Calculated properties

When HfTe$_{4}$ (#124) is calculated with optB86b-vdW, the density is 7.43 g/cm³, the energy above competing phases is 5 meV/atom and the states at Fermi level is 0.26 per eV per atom. When Fe$_{2}$ZnCu$_{6}$Si$_{3}$S$_{12}$ (#82) is calculated with r2SCAN, the density is 3.99 g/cm³, the energy above competing phases is -2 meV/atom and the cohesive energy is 4.09 eV/atom. We ran r2SCAN on Ti8O13 (R-3) and found that its density is 4.08 g/cm³, its energy above competing phases is 29 meV/atom and its cohesive energy is 6.73 eV/atom. When Y2ScGe2 (P4/mbm) is calculated with optB86b-vdW, the density is 5.43 g/cm³, the energy above competing phases is 26 meV/atom and the states at Fermi level is 0.82 per eV per atom. When ZrYO$_{3}$ (#5) is calculated with r2SCAN, the density is 5.48 g/cm³, the energy above competing phases is 87 meV/atom and the cohesive energy is 7.24 eV/atom. When Heusler AlNi$_{2}$Sc is calculated with revTPSS, the density is 5.86 g/cm³ and the states at Fermi level is 0.56 per eV per atom. When LaCCl (#12) is calculated with r2SCAN, the density is 4.29 g/cm³, the energy above competing phases is 20 meV/atom, the cohesive energy is 5.80 eV/atom and the states at Fermi level is 0.36 per eV per atom. We ran PBEsol on NiTiY (#129) and found that its density is 5.76 g/cm³, its energy above competing phases is -17 meV/atom and its states at Fermi level is 0.97 per eV per atom.